At the HSE06 level, Mg2Sn3S3Se2 (R-3m) (on the lattice of Mg2Pb3S3Se2) shows a computed band gap of 0.59 eV.
At the r2SCAN level, PdPt$_2$Sc (P4/mmm) shows a volume of 15.7 A^3/atom.